Crystal  Case  Theory  Remark  Initial-state O 1s core-level binding energy shift relative to the O average in the defect-free film [eV]  Initial-state oxygen 1s core-electron binding energy minus that of the same atom without the defect [eV]
a-InGaZnO4 model prepared by cooling at 270 K/ps  O atom (bonded to 2 Ga and 1 Zn; 2.80 Å from the defect) at an O vacancy (charge 0; the missing O was bonded to 1 In, 1 Ga and 2 Zn; nearest metals Zn at 1.8 Å, Ga at 1.9 Å, In at 2.0 Å, Zn at 2.5 Å and Zn at 3.7 Å)  r2SCAN meta-GGA  not checked against measurements; a learned potential made the glass; with the core hole its sign may differ  -0.21  0.28